Simulation summary

Q: What does r2SCAN+rVV10 give for the (100) face of Cu$_3$Ni$_4$Zn (space group I4/mmm) (7.9 Å thick)?
A: The surface energy is 2.27 J/m2.

Q: What does hybrid DFT (HSE06) give for the (11$\bar{2}$0) face of C$_2$SSiTi$_4$ (space group P$\bar{6}$m2) (6.2 Å thick) (remark: doubtful: it includes the strain energy of another functional's geometry)?
A: The surface energy is 2.46 J/m2.